Computed values

* ordered Ba0.5Ca0.5IrN in #115, neutral vacancy on the Ir sublattice (V_Ir), supercell of 24 atoms: HSE06 density of electronic states g(E) within roughly 0.4 eV on either side of the Fermi level 0.187 states/eV per atom
* Y4Rh3Pt in P4/mmm, Al substituting for Pt, 1 in 4: PBEsol density of electronic states g(E) within roughly 0.4 eV on either side of the Fermi level 0.523 states/eV per atom